Relaxed structures from a DFT study of these cases:
- a regular As-As bond with added 2 F near the interface of Al2O3 on As-terminated GaAs(001)
- a regular As-As bond near the interface of Al2O3 on As-terminated GaAs(001)

They can include metastable forms and reference structures, such as a clean host or a free molecule. Learned potentials proposed many of the starting structures, and made any amorphous part.

A periodic cell (Al56As56F2Ga48H4O78, charge -1, net moment 1 μB), relaxed in r2SCAN:
244
Lattice="11.3358 0 0 0 11.3358 0 -0.0883 -0.3394 31.3893" pbc="T T T"
As 9.626 3.486 0.082
As 3.644 3.558 0.27
As 1.141 6.559 0.277
As 7.54 7.315 0.323
As 0.871 0.407 0.383
H 0.071 5.501 0.498
As 10.313 10.032 0.551
As 4.853 10.157 0.751
As 6.561 0.598 0.929
Ga 8.576 5.296 1.414
Ga 11.166 2.522 1.636
Ga 2.71 5.289 1.702
Ga 5.379 2.694 1.755
Ga 0.034 8.088 1.811
Ga 5.9 8.187 1.885
Ga 2.752 11.032 1.89
Ga 8.573 10.951 2.081
As 7.071 3.985 3.014
As 9.843 6.696 3.128
As 4.239 6.754 3.061
As 1.319 3.864 3.16
As 4.122 1.182 3.285
As 9.937 1.167 3.304
As 1.439 9.498 3.257
As 7.145 9.55 3.459
Ga 5.65 5.34 4.506
Ga 8.412 2.585 4.58
Ga 11.273 5.309 4.561
Ga 2.868 8.088 4.623
Ga 0.004 10.982 4.641
Ga 2.713 2.559 4.687
Ga 8.552 8.057 4.722
Ga 5.604 11.054 4.662
As 7.049 1.135 6.026
As 9.854 3.942 6.03
As 4.225 3.965 6.003
As 1.395 6.697 6.002
As 7.03 6.697 6.05
As 4.214 9.58 6.038
As 1.374 1.071 6.082
As 9.941 9.557 6.061
Ga 5.622 2.539 7.434
Ga 11.267 2.499 7.448
Ga 0.021 8.135 7.448
Ga 5.643 8.173 7.444
Ga 8.479 11.007 7.42
Ga 2.808 5.335 7.458
Ga 8.455 5.319 7.481
Ga 2.808 10.993 7.481
As 7.067 9.594 8.845
As 4.235 1.105 8.858
As 9.87 1.079 8.866
As 1.375 3.907 8.854
As 7.034 3.913 8.884
As 9.9 6.748 8.855
As 4.216 6.773 8.863
As 1.398 9.556 8.877
Ga 2.803 2.508 10.282
Ga 8.451 2.491 10.29
Ga 11.293 5.317 10.284
Ga 5.636 5.367 10.278
Ga 2.811 8.166 10.316
Ga 8.483 8.167 10.265
Ga 5.67 11.034 10.271
Ga 11.29 10.968 10.262
As 1.381 1.044 11.641
As 7.079 1.083 11.736
As 9.833 3.934 11.698
As 4.22 3.966 11.678
As 1.382 6.719 11.701
As 7.079 6.756 11.695
As 4.252 9.619 11.67
As 9.866 9.572 11.702
Ga 11.257 2.445 13.005
Ga 5.678 2.593 13.083
Ga 11.259 8.11 13.092
Ga 5.685 8.219 13.071
Ga 2.835 11.026 13.095
Ga 2.804 5.335 13.16
Ga 8.427 5.333 13.2
Ga 8.488 10.979 13.184
As 4.225 1.223 14.43
As 1.335 3.795 14.404
As 1.406 9.51 14.412
As 9.918 1.092 14.535
As 4.291 6.843 14.495
As 9.885 6.734 14.605
As 7.016 9.588 14.602
As 7.011 3.933 14.653
Ga 0.177 11.044 15.833
Ga 5.616 -0.139 15.874
Ga 11.211 5.068 15.89
Ga 2.844 8.219 15.936
Ga 2.781 2.533 15.958
Ga 8.504 2.479 16.045
Ga 5.48 5.358 16.051
Ga 8.44 8.15 16.051
As 1.872 6.12 16.951
As 9.923 9.752 17.133
As 3.721 10.24 17.172
As 1.868 0.646 17.377
As 3.642 4.385 17.402
As 7.064 1.028 17.451
As 10.121 3.6 17.457
As 7.055 6.695 17.527
H 6.031 2.137 17.686
H 1.443 6.417 18.36
Al 8.731 5.231 18.587
F 3.954 7.394 18.653
F 9.884 0.69 19.476
Al 9.967 10.18 19.53
Al 4.289 10.25 19.562
O 9.829 6.103 19.66
Al 6.384 7.434 19.775
O 10.774 8.503 19.883
O 5.314 0.329 20.119
O 8.185 4.377 20.13
O 5.204 8.841 20.224
O 8.261 10.144 20.15
O 2.609 10.279 20.193
O 2.77 1.98 20.299
O 2.044 7.47 20.279
Al 3.88 7.525 20.384
Al 1.132 9.059 20.411
Al 7.15 0.124 20.498
Al 1.546 0.554 20.549
O 5.447 3.315 20.475
Al 4.468 1.834 20.629
O 5.22 6.274 20.551
O 0.171 10.645 20.555
O 8.002 1.635 20.677
O 0.377 4.604 20.658
O 0.362 1.957 20.752
O 2.859 4.708 20.838
Al 9.621 7.457 20.842
O 7.808 7.706 20.753
Al 7.202 3.168 20.873
Al 9.91 4.747 20.913
Al 1.53 5.897 20.877
Al 1.576 3.266 20.983
Al 9.962 1.569 21.094
Al 4.598 4.772 21.207
Al 7.868 9.196 21.836
O 9.668 3.218 21.965
O 9.78 6.064 22.14
O 3.729 7.717 22.249
O 9.598 8.913 22.151
O 1.016 9.002 22.2
O 7.153 10.854 22.233
O 1.882 0.572 22.364
O 4.456 1.685 22.394
Al 10.933 10.123 22.386
O 10.091 0.397 22.458
O 1.348 6.343 22.593
O 6.995 3.04 22.667
O 1.564 3.44 22.941
O 4.815 4.537 22.922
Al 2.112 7.917 22.977
Al 3.505 0.362 23.116
O 6.719 8.411 23.099
Al 4.968 8.693 23.087
O 4.21 10.195 23.08
Al 8.612 3.042 23.373
Al 5.448 2.663 23.482
Al 1.407 1.786 23.585
Al 7.498 0.207 23.824
Al 1.374 5.039 23.758
Al 9.597 5.924 23.861
O 8.627 1.549 24.237
O 11.218 10.36 24.178
O 5.997 0.93 24.424
O 8.598 4.48 24.373
Al 10.051 0.421 24.467
O 8.795 7.361 24.452
O 2.793 1.142 24.558
O -0.016 1.803 24.579
O 8.675 10.413 24.596
Al 4.632 5.069 24.652
O 11.142 5.35 24.659
O 2.797 5.595 24.669
Al 6.795 7.601 24.75
O 2.124 8.54 24.652
O 4.962 8.105 24.806
O 4.936 3.317 25
O 6.351 5.876 25.029
Al 9.144 8.872 25.321
Al 0.818 9.56 25.381
Al 3.617 8.88 25.693
Al 7.574 4.846 25.828
Al 5.567 0.304 26.023
O 4.205 10.512 26.009
Al 2.82 0.542 26.237
O 7.577 8.485 26.227
Al -0.017 2.001 26.347
O 10.76 8.745 26.261
Al 2.762 5.997 26.446
O 10.288 0.566 26.52
Al 10.843 5.103 26.458
O 1.755 10.482 26.465
O 4.209 5.048 26.559
O 9.035 5.613 26.632
O 1.691 1.925 26.846
Al 4.76 3.368 26.759
O 6.953 -0.015 26.944
O 4.446 1.471 26.87
O 3.204 7.678 26.948
O 10.636 3.467 26.991
O 6.608 3.804 26.965
O 1.139 5.603 26.993
Al 7.716 8.405 27.955
Al 11.133 8.706 28.068
Al 10.325 0.346 28.276
O 3.828 3.155 28.439
Al 8.857 5.665 28.404
O 7.442 6.745 28.497
Al 1.66 2.347 28.596
O 9.418 8.608 28.582
Al 6.942 0.127 28.654
Al 6.841 3.564 28.739
O 1.053 7.637 28.664
Al 2.966 7.727 28.74
O 0.162 10.35 28.701
Al 4.447 1.399 28.762
O 11.187 1.782 28.817
O 10.556 5.52 28.756
O 8.508 4.025 28.901
Al 1.047 5.749 28.912
O 5.144 -0.231 29.044
O 6.263 1.921 28.994
O 8.798 0.022 29.116
O 2.65 0.904 29.082
Al 10.54 3.559 29.108
O 2.921 5.908 29.052
O 1.077 3.906 29.183
O 7.121 9.521 29.219
O 4.847 7.795 29.297
O 5.696 4.867 29.404
O 2.942 9.437 29.381
Al 1.74 10.748 29.541
Al 3.932 4.506 29.617
Al 6.125 6.581 29.736
Al 4.752 9.547 29.751
Al 8.819 9.725 29.924
H 6.857 0.419 30.866

A periodic cell (Al56As56F2Ga48H4O78, charge -1, net moment 1 μB), relaxed in r2SCAN:
244
Lattice="11.3358 0 0 0 11.3358 0 -0.0883 -0.3394 31.3893" pbc="T T T"
As 9.639 3.489 0.075
As 3.644 3.561 0.273
As 1.152 6.569 0.273
As 7.543 7.327 0.301
As 0.88 0.415 0.382
H 0.086 5.51 0.508
As 10.326 10.036 0.555
As 4.863 10.164 0.747
As 6.573 0.605 0.919
Ga 8.597 5.314 1.404
Ga 11.19 2.539 1.631
Ga 5.397 2.706 1.744
Ga 2.728 5.306 1.698
Ga 0.054 8.104 1.81
Ga 5.92 8.205 1.883
Ga 2.769 11.046 1.885
Ga 8.592 10.968 2.078
As 7.092 4.002 2.997
As 9.865 6.712 3.118
As 4.262 6.77 3.051
As 1.341 3.883 3.154
As 4.144 1.199 3.275
As 9.96 1.187 3.295
As 1.464 9.513 3.25
As 7.168 9.567 3.452
Ga 5.679 5.361 4.495
Ga 8.44 2.61 4.569
Ga 11.299 5.331 4.555
Ga 2.898 8.109 4.615
Ga 0.033 11.004 4.633
Ga 2.743 2.582 4.678
Ga 8.58 8.078 4.714
Ga 5.631 11.077 4.652
As 7.079 1.158 6.011
As 4.258 3.988 5.99
As 9.883 3.965 6.019
As 1.426 6.72 5.989
As 7.06 6.718 6.037
As 4.246 9.603 6.025
As 9.972 9.578 6.048
As 1.407 1.094 6.069
Ga 11.305 2.526 7.434
Ga 5.658 2.566 7.422
Ga 2.845 5.362 7.445
Ga 0.058 8.161 7.437
Ga 5.681 8.2 7.431
Ga 8.514 11.033 7.405
Ga 8.491 5.347 7.47
Ga 2.845 11.021 7.47
As 4.275 1.132 8.844
As 9.911 1.105 8.845
As 1.414 3.935 8.838
As 4.253 6.803 8.844
As 9.941 6.774 8.841
As 7.107 9.62 8.829
As 7.074 3.939 8.869
As 1.437 9.584 8.861
Ga -0.002 11 10.247
Ga 2.848 2.542 10.268
Ga 8.501 2.52 10.27
Ga 0.002 5.347 10.274
Ga 5.68 5.403 10.257
Ga 2.854 8.2 10.3
Ga 8.53 8.2 10.251
Ga 5.716 11.065 10.256
As 1.426 1.079 11.622
As 4.298 9.651 11.65
As 7.138 1.11 11.713
As 4.268 4.005 11.654
As 9.882 3.958 11.682
As 1.427 6.757 11.684
As 7.129 6.786 11.672
As 9.916 9.605 11.686
Ga -0.028 2.475 12.999
Ga 5.745 2.636 13.044
Ga 5.739 8.253 13.045
Ga 2.857 5.378 13.14
Ga -0.025 8.149 13.084
Ga 2.885 11.065 13.073
Ga 8.481 5.364 13.179
Ga 8.549 11.015 13.173
As 4.288 1.275 14.375
As 1.387 3.842 14.38
As 1.461 9.555 14.397
As 9.981 1.12 14.536
As 4.353 6.88 14.47
As 7.067 3.965 14.628
As 9.931 6.764 14.585
As 7.071 9.62 14.574
Ga 5.68 -0.082 15.815
Ga 2.855 2.587 15.908
Ga 11.275 5.118 15.877
Ga 2.92 8.275 15.911
Ga 0.236 11.068 15.851
Ga 8.565 2.522 16.031
Ga 5.545 5.395 16.028
Ga 8.478 8.172 16.035
As 1.943 6.181 16.92
As 9.996 9.72 17.127
As 3.802 10.312 17.122
As 1.975 0.724 17.329
As 7.12 1.056 17.413
As 10.177 3.655 17.447
As 3.701 4.436 17.373
As 7.089 6.718 17.52
H 6.09 2.162 17.669
H 1.539 6.485 18.33
Al 8.768 5.27 18.583
F 3.999 7.645 18.654
F 9.9 0.707 19.367
Al 4.469 10.206 19.483
Al 10.052 10.225 19.516
O 9.847 6.13 19.691
Al 6.351 7.412 19.779
O 0.565 10.672 19.894
O 5.34 0.369 20.09
O 8.195 4.375 20.108
O 10.713 8.609 20.113
O 8.311 10.129 20.147
O 5.459 8.918 20.246
O 2.984 9.645 20.246
O 2.752 2.013 20.277
O 1.954 7.402 20.256
Al 3.774 7.852 20.376
Al 1.193 9.065 20.351
Al 7.175 0.096 20.474
Al 1.436 0.738 20.455
O 5.43 3.357 20.47
O 5.092 6.372 20.534
O 7.992 1.635 20.621
Al 4.463 1.859 20.599
O 0.297 2.06 20.675
O 0.353 4.629 20.71
Al 7.188 3.173 20.842
O 7.791 7.638 20.764
O 2.822 4.681 20.906
Al 9.895 4.737 20.921
Al 1.519 5.895 20.932
Al 9.581 7.435 20.913
Al 9.909 1.568 20.972
Al 1.554 3.31 21.019
Al 4.566 4.846 21.19
Al 7.79 9.145 21.794
O 9.647 3.177 21.943
O 10.174 0.179 22.017
O 9.729 6.009 22.179
O 0.973 9.121 22.167
O 7.14 10.825 22.212
O 1.841 0.604 22.266
O 3.67 7.789 22.26
O 9.465 8.786 22.329
O 4.435 1.684 22.37
Al 10.769 9.967 22.514
O 6.989 2.999 22.644
O 1.303 6.388 22.639
O 4.819 4.546 22.907
O 1.48 3.422 22.976
Al 2.05 7.989 22.954
Al 3.451 0.369 23.058
O 6.674 8.4 23.119
Al 4.931 8.709 23.101
O 4.197 10.224 23.177
Al 8.606 2.986 23.344
Al 5.421 2.688 23.439
Al 1.32 1.743 23.577
Al 7.48 0.147 23.8
Al 1.329 5.047 23.777
Al 9.544 5.864 23.891
O 8.7 1.432 24.103
O 11.116 10.368 24.238
O 6.025 0.918 24.437
O 8.569 4.393 24.395
O 2.722 1.099 24.518
O 8.723 7.28 24.507
Al 4.598 5.054 24.642
O 2.068 8.567 24.649
O -0.057 1.72 24.653
O 11.099 5.33 24.688
O 2.768 5.567 24.679
O 8.626 10.381 24.689
Al 9.977 0.361 24.799
Al 6.742 7.562 24.752
O 4.918 8.072 24.811
O 4.888 3.295 24.975
O 6.315 5.836 25.032
Al 9.079 8.797 25.351
Al 0.772 9.554 25.411
Al 3.588 8.87 25.681
Al 7.539 4.809 25.832
Al 5.556 0.282 26.02
O 4.168 10.501 26.036
Al 2.798 0.534 26.212
O 7.512 8.45 26.25
O 10.714 8.724 26.282
Al -0.003 1.995 26.427
Al 10.813 5.095 26.487
Al 2.74 5.977 26.454
O 1.682 10.522 26.471
O 10.231 0.576 26.616
O 4.185 5.022 26.565
O 8.996 5.574 26.642
Al 4.728 3.341 26.737
O 1.713 1.942 26.848
O 4.432 1.462 26.86
O 3.165 7.671 26.939
O 6.936 -0.022 26.964
O 10.616 3.457 27.025
O 6.571 3.763 26.961
O 1.115 5.593 27.001
Al 7.673 8.383 27.974
Al 11.092 8.688 28.097
Al 10.311 0.333 28.379
O 3.753 3.128 28.443
Al 8.825 5.638 28.414
O 7.413 6.719 28.504
Al 1.735 2.376 28.601
O 9.376 8.592 28.602
Al 6.917 0.109 28.674
Al 6.808 3.547 28.737
O 10.533 5.509 28.747
O 1.028 7.63 28.671
Al 2.947 7.72 28.734
O 0.143 10.328 28.728
Al 4.429 1.372 28.758
O 11.216 1.773 28.806
O 8.468 4.007 28.915
Al 1.028 5.749 28.919
O 5.125 -0.251 29.041
O 6.224 1.91 29.003
O 2.903 5.902 29.037
O 2.647 0.883 29.086
Al 10.554 3.546 29.113
O 8.767 -0.006 29.169
O 1.075 3.908 29.191
O 7.076 9.499 29.235
O 4.826 7.774 29.293
O 5.66 4.847 29.394
O 2.932 9.422 29.382
Al 1.735 10.736 29.548
Al 3.899 4.495 29.613
Al 6.097 6.557 29.739
Al 4.75 9.526 29.75
Al 8.768 9.678 29.971
H 6.863 0.426 30.854

A periodic cell (Al56As56F2Ga48H4O78, charge -2), relaxed in r2SCAN:
244
Lattice="11.3358 0 0 0 11.3358 0 -0.0883 -0.3394 31.3893" pbc="T T T"
As 9.578 3.473 0.252
As 3.653 3.589 0.283
As 1.187 6.605 0.321
As 7.544 7.339 0.346
As 0.876 0.424 0.408
H 0.116 5.545 0.524
As 10.309 10.045 0.561
As 4.854 10.165 0.753
As 6.562 0.608 0.947
Ga 8.558 5.343 1.5
Ga 11.196 2.51 1.724
Ga 2.732 5.306 1.736
Ga 5.382 2.71 1.768
Ga 0.044 8.108 1.845
Ga 5.903 8.201 1.904
Ga 2.761 11.04 1.907
Ga 8.579 10.956 2.099
As 7.068 3.986 3.06
As 4.258 6.76 3.099
As 1.349 3.873 3.202
As 9.861 6.717 3.175
As 4.136 1.186 3.305
As 1.454 9.509 3.287
As 9.943 1.149 3.356
As 7.154 9.556 3.482
Ga 8.422 2.584 4.617
Ga 5.658 5.34 4.551
Ga 11.288 5.31 4.599
Ga 2.735 2.553 4.724
Ga 2.881 8.09 4.652
Ga 0.019 10.972 4.687
Ga 5.616 11.057 4.688
Ga 8.559 8.067 4.76
As 4.244 3.955 6.043
As 1.416 6.693 6.035
As 1.396 1.062 6.115
As 7.064 1.127 6.06
As 9.873 3.934 6.061
As 7.051 6.69 6.082
As 9.96 9.545 6.105
As 4.234 9.574 6.066
Ga 5.643 2.529 7.477
Ga 11.287 2.486 7.48
Ga 2.827 5.325 7.495
Ga 8.476 5.308 7.515
Ga 0.043 8.118 7.494
Ga 5.665 8.162 7.475
Ga 2.829 10.981 7.516
Ga 8.497 10.997 7.456
As 4.258 1.084 8.892
As 9.896 1.06 8.894
As 1.399 3.887 8.882
As 7.066 3.897 8.919
As 9.927 6.72 8.892
As 4.246 6.756 8.891
As 1.429 9.539 8.914
As 7.092 9.574 8.874
Ga 2.823 2.484 10.317
Ga 8.482 2.466 10.328
Ga -0.018 5.281 10.325
Ga 5.665 5.35 10.314
Ga 8.512 8.147 10.298
Ga -0.022 10.947 10.3
Ga 5.695 11.008 10.305
Ga 2.853 8.149 10.353
As 1.409 1.018 11.678
As 4.255 3.931 11.699
As 9.877 3.88 11.741
As 1.419 6.693 11.711
As 7.112 6.738 11.725
As 9.901 9.542 11.733
As 4.295 9.594 11.714
As 7.115 1.042 11.759
Ga 11.282 2.38 13.087
Ga 5.707 2.542 13.103
Ga -0.02 8.08 13.12
Ga 5.745 8.207 13.133
Ga 2.857 10.991 13.134
Ga 2.835 5.305 13.17
Ga 8.474 5.305 13.211
Ga 8.517 10.94 13.224
As 1.383 3.767 14.429
As 4.254 1.181 14.463
As 4.307 6.819 14.494
As 1.423 9.503 14.457
As 9.958 0.993 14.61
As 7.048 3.894 14.632
As 9.925 6.709 14.597
As 7.091 9.555 14.682
Ga 11.254 5.063 15.89
Ga 5.643 11.156 15.917
Ga 8.539 2.445 16.028
Ga 2.812 2.499 15.996
Ga 5.523 5.332 16.012
Ga 2.867 8.198 15.955
Ga 0.121 10.888 16.003
Ga 8.607 8.167 16.137
As 1.939 6.092 16.987
As 3.753 10.187 17.23
As 1.887 0.614 17.405
As 10.186 3.544 17.419
As 3.718 4.358 17.408
As 7.132 6.619 17.4
As 10.433 9.168 17.396
As 7.052 1.073 17.465
H 6.019 2.19 17.638
H 1.522 6.385 18.404
Al 8.685 5.114 18.481
F 4.584 7.377 18.764
Al 9.825 10.463 19.296
F 9.871 0.884 19.387
O 9.668 6.058 19.551
Al 6.343 7.349 19.61
Al 4.276 10.254 19.64
O 8.158 4.257 20.02
O 8.22 10.241 20.031
O 5.269 0.381 20.096
O 2.4 7.61 20.2
O 2.588 10.407 20.189
O 2.72 2.082 20.265
O 0.05 7.625 20.389
O 5.233 8.935 20.42
Al 1.262 9.011 20.399
O 0.038 10.432 20.353
Al 7.077 0.154 20.478
Al 1.531 0.61 20.464
O 5.381 3.341 20.461
Al 4.403 1.873 20.598
O 0.301 4.697 20.621
Al 4.079 7.521 20.577
O 7.793 7.733 20.568
O 7.957 1.632 20.732
O 0.333 1.987 20.729
Al 1.259 6.241 20.713
O 5.339 6.233 20.699
Al 9.838 4.723 20.825
O 2.758 4.855 20.785
Al 9.638 7.357 20.791
Al 7.128 3.168 20.852
Al 1.535 3.415 20.917
Al 9.931 1.618 21.095
Al 4.484 4.785 21.198
Al 7.83 9.159 21.687
O 9.587 8.873 21.93
O 9.639 3.226 21.951
O 9.615 5.997 22.074
O 1.182 9.176 22.197
Al 10.925 10.031 22.248
O 7.106 10.808 22.17
O 10.119 0.324 22.341
O 1.858 0.598 22.295
O 4.431 1.689 22.362
O 3.819 7.68 22.395
O 1.352 6.472 22.53
O 6.941 3.118 22.648
O 1.524 3.493 22.888
O 4.692 4.49 22.921
Al 2.167 7.984 22.981
Al 3.467 0.374 23.074
O 6.771 8.393 23.056
Al 5.039 8.756 23.094
O 4.181 10.209 23.109
Al 8.559 3.076 23.341
Al 5.383 2.723 23.439
Al 1.395 1.829 23.486
Al 1.389 5.127 23.627
Al 7.423 0.19 23.758
Al 9.573 5.937 23.79
O 8.602 1.519 24.084
O 11.045 10.16 24.115
Al 10.002 0.354 24.26
O 5.954 0.921 24.395
O 8.598 4.492 24.377
O 8.842 7.394 24.412
O 2.77 1.2 24.504
O -0.028 1.647 24.457
O 11.149 5.422 24.535
O 8.6 10.418 24.529
Al 4.614 5.089 24.64
O 2.77 5.631 24.641
Al 6.851 7.637 24.731
O 2.136 8.563 24.671
O 5.057 8.217 24.843
O 5.016 3.355 25.01
O 6.362 5.912 25.016
Al 9.208 8.92 25.264
Al 0.787 9.561 25.342
Al 3.643 8.896 25.68
Al 7.587 4.882 25.83
Al 5.522 0.324 26.001
O 4.136 10.552 26.029
Al 2.769 0.586 26.186
Al -0.063 1.948 26.203
O 7.656 8.495 26.215
Al 10.851 5.07 26.282
O 10.77 8.755 26.284
Al 2.714 6.019 26.414
O 1.65 10.579 26.39
O 10.246 0.56 26.536
O 4.172 5.072 26.528
O 9.081 5.626 26.646
O 10.632 3.446 26.685
O 4.413 1.511 26.845
O 1.62 1.931 26.827
Al 4.781 3.412 26.76
O 6.899 -0.004 26.935
O 3.192 7.694 26.937
O 6.624 3.872 26.995
O 1.075 5.628 26.979
Al 7.758 8.414 27.94
Al 11.138 8.763 28.072
Al 10.282 0.411 28.28
O 3.904 3.206 28.432
Al 8.892 5.643 28.412
O 7.482 6.754 28.508
Al 6.914 0.154 28.64
Al 1.509 2.347 28.564
O 9.432 8.651 28.609
Al 4.418 1.441 28.734
O 1.036 7.658 28.668
Al 2.949 7.74 28.73
O 0.154 10.416 28.717
Al 6.842 3.587 28.76
O 11.069 1.877 28.88
Al 1.015 5.755 28.882
O 6.262 1.938 28.986
O 8.52 4.015 28.962
O 10.536 5.497 28.96
O 2.894 5.919 29.035
O 5.114 -0.194 29.057
O 8.76 0.053 29.129
O 2.598 0.969 29.072
O 1.062 3.918 29.228
O 7.106 9.523 29.201
O 4.837 7.808 29.303
Al 10.507 3.618 29.43
O 5.706 4.906 29.433
O 2.931 9.465 29.368
Al 1.737 10.788 29.542
Al 3.935 4.538 29.612
Al 6.146 6.615 29.735
Al 4.747 9.566 29.738
Al 8.799 9.757 29.925
H 6.856 0.428 30.884

A periodic cell (Al56As56F2Ga48H4O78, charge -2), relaxed in r2SCAN:
244
Lattice="11.3358 0 0 0 11.3358 0 -0.0883 -0.3394 31.3893" pbc="T T T"
As 9.63 3.488 0.089
As 3.651 3.565 0.268
As 1.151 6.565 0.277
As 7.542 7.317 0.316
As 0.878 0.411 0.38
H 0.082 5.507 0.5
As 10.317 10.037 0.548
As 4.859 10.162 0.749
As 6.568 0.605 0.923
Ga 8.583 5.303 1.419
Ga 11.178 2.529 1.639
Ga 2.722 5.296 1.703
Ga 5.388 2.702 1.753
Ga 0.042 8.097 1.812
Ga 5.909 8.195 1.885
Ga 2.759 11.039 1.89
Ga 8.582 10.961 2.08
As 7.08 3.993 3.015
As 9.853 6.705 3.129
As 4.25 6.763 3.061
As 1.331 3.873 3.161
As 4.131 1.19 3.284
As 9.947 1.176 3.304
As 1.449 9.506 3.258
As 7.155 9.559 3.457
Ga 5.663 5.352 4.513
Ga 8.426 2.597 4.586
Ga 11.286 5.321 4.567
Ga 2.881 8.1 4.627
Ga 0.016 10.995 4.647
Ga 2.727 2.57 4.692
Ga 8.564 8.07 4.727
Ga 5.617 11.065 4.665
As 7.063 1.147 6.027
As 4.239 3.978 6.005
As 9.868 3.954 6.034
As 1.409 6.71 6.003
As 4.228 9.592 6.04
As 1.388 1.084 6.087
As 7.044 6.71 6.053
As 9.951 9.573 6.063
Ga 5.639 2.554 7.441
Ga 8.492 11.022 7.434
Ga 11.283 2.513 7.461
Ga 8.472 5.334 7.491
Ga 2.824 5.351 7.466
Ga 0.035 8.153 7.451
Ga 5.66 8.189 7.456
Ga 2.824 11.007 7.492
As 4.255 1.12 8.861
As 9.886 1.093 8.875
As 1.393 3.924 8.859
As 7.053 3.926 8.888
As 4.232 6.789 8.868
As 9.918 6.769 8.854
As 1.412 9.569 8.879
As 7.082 9.61 8.858
Ga 2.825 2.523 10.293
Ga 8.469 2.507 10.31
Ga -0.022 5.344 10.291
Ga 5.659 5.386 10.287
Ga 2.824 8.183 10.328
Ga 8.507 8.187 10.283
Ga -0.027 10.98 10.28
Ga 5.685 11.054 10.294
As 1.4 1.067 11.645
As 4.242 3.985 11.681
As 9.854 3.968 11.691
As 1.404 6.736 11.716
As 7.097 6.777 11.698
As 4.25 9.643 11.677
As 9.889 9.589 11.721
As 7.103 1.095 11.754
Ga 11.267 2.473 13.003
Ga 5.699 2.617 13.096
Ga 11.286 8.126 13.125
Ga 5.705 8.256 13.069
Ga 2.833 11.046 13.127
Ga 2.83 5.348 13.183
Ga 8.457 5.361 13.216
Ga 8.518 10.999 13.229
As 4.252 1.239 14.441
As 1.372 3.789 14.416
As 9.992 1.112 14.537
As 4.329 6.859 14.493
As 1.411 9.537 14.46
As 9.914 6.745 14.628
As 7.056 9.56 14.604
As 7.049 3.944 14.657
Ga 5.69 -0.125 15.847
Ga 11.252 5.077 15.891
Ga 2.885 8.237 15.94
Ga 2.82 2.54 16.002
Ga 8.548 2.465 16.046
Ga 0.12 10.972 15.951
Ga 5.532 5.38 16.056
Ga 8.55 8.201 16.13
As 1.911 6.142 16.939
As 9.56 10.118 17.115
As 3.788 10.269 17.14
As 1.915 0.62 17.427
As 3.689 4.413 17.409
As 7.045 1.096 17.471
As 10.156 3.609 17.459
As 7.087 6.705 17.532
H 5.952 2.2 17.583
H 1.493 6.45 18.343
Al 8.746 5.229 18.578
F 3.991 7.61 18.639
Al 10 10.135 19.447
F 9.917 0.679 19.535
Al 4.429 10.196 19.492
O 9.844 6.083 19.667
Al 6.374 7.41 19.788
O 10.766 8.496 19.916
O 5.313 0.346 20.113
O 8.192 4.361 20.122
O 1.997 7.347 20.245
O 5.405 8.891 20.25
O 2.888 9.68 20.191
O 8.299 10.134 20.167
O 2.75 1.988 20.28
Al 3.793 7.797 20.361
Al 1.172 8.972 20.365
O 0.341 10.616 20.407
Al 7.163 0.108 20.473
Al 1.455 0.677 20.473
O 5.435 3.344 20.472
O 5.117 6.35 20.526
Al 4.46 1.854 20.596
O 7.996 1.63 20.704
O 0.368 4.589 20.696
O 0.319 2.007 20.779
Al 9.623 7.436 20.846
O 7.822 7.657 20.76
Al 7.187 3.169 20.857
O 2.846 4.643 20.879
Al 9.905 4.733 20.913
Al 1.543 5.847 20.918
Al 1.575 3.278 21.016
Al 9.919 1.569 21.101
Al 4.58 4.832 21.186
Al 7.861 9.177 21.796
O 9.655 3.211 21.979
O 9.781 6.041 22.15
O 3.715 7.768 22.249
O 9.587 8.883 22.175
O 1.011 8.969 22.171
O 7.146 10.839 22.217
O 1.906 0.553 22.282
O 10.144 0.35 22.412
O 4.443 1.705 22.371
Al 10.939 10.06 22.362
O 1.366 6.322 22.627
O 6.979 3.063 22.658
O 4.815 4.568 22.913
O 1.559 3.412 22.966
Al 2.107 7.911 22.979
Al 3.517 0.359 23.075
O 6.731 8.402 23.103
Al 4.982 8.697 23.075
O 4.255 10.212 23.145
Al 5.418 2.715 23.441
Al 8.588 3.038 23.365
Al 1.392 1.737 23.543
Al 7.473 0.187 23.804
Al 1.378 5.014 23.78
Al 9.6 5.902 23.863
O 8.63 1.518 24.175
O 11.215 10.322 24.16
Al 10.045 0.387 24.41
O 5.992 0.928 24.42
O 8.598 4.459 24.387
O 2.767 1.096 24.523
O 8.798 7.334 24.465
O -0.023 1.756 24.552
O 8.67 10.404 24.584
Al 4.633 5.083 24.651
O 11.141 5.326 24.67
O 2.797 5.575 24.692
Al 6.802 7.589 24.739
O 2.122 8.536 24.654
O 4.965 8.079 24.797
O 4.913 3.322 24.983
O 6.357 5.866 25.034
Al 9.145 8.862 25.302
Al 0.814 9.549 25.38
Al 3.627 8.862 25.676
Al 7.576 4.836 25.832
Al 5.557 0.291 26.006
O 4.192 10.496 26.025
Al 2.808 0.525 26.214
O 7.58 8.48 26.221
Al -0.026 1.978 26.315
O 10.755 8.735 26.26
O 10.279 0.556 26.523
Al 10.842 5.082 26.46
Al 2.765 5.983 26.463
O 1.727 10.488 26.469
O 4.223 5.048 26.573
O 9.037 5.596 26.642
Al 4.757 3.359 26.743
O 1.682 1.916 26.828
O 6.938 -0.027 26.938
O 4.435 1.465 26.851
O 3.203 7.672 26.945
O 10.64 3.442 26.983
O 6.606 3.786 26.956
O 1.136 5.59 27
Al 7.719 8.398 27.947
Al 11.13 8.703 28.064
Al 10.321 0.342 28.275
O 3.828 3.146 28.429
Al 8.855 5.652 28.41
O 7.442 6.738 28.495
Al 6.935 0.116 28.646
Al 1.649 2.336 28.579
O 9.416 8.6 28.584
Al 4.44 1.389 28.743
Al 6.834 3.553 28.73
O 1.048 7.63 28.661
Al 2.961 7.723 28.735
O 0.155 10.343 28.707
O 11.185 1.772 28.834
O 10.554 5.501 28.767
O 8.5 4.013 28.904
Al 1.044 5.74 28.912
O 5.137 -0.239 29.041
O 6.256 1.91 28.986
O 2.918 5.901 29.04
O 8.791 0.015 29.113
O 2.644 0.899 29.07
Al 10.543 3.546 29.121
O 1.08 3.895 29.182
O 7.118 9.512 29.212
O 4.841 7.788 29.298
O 5.694 4.861 29.397
O 2.936 9.431 29.382
Al 1.736 10.746 29.535
Al 3.93 4.498 29.604
Al 6.123 6.576 29.732
Al 4.747 9.541 29.749
Al 8.815 9.718 29.922
H 6.863 0.425 30.859
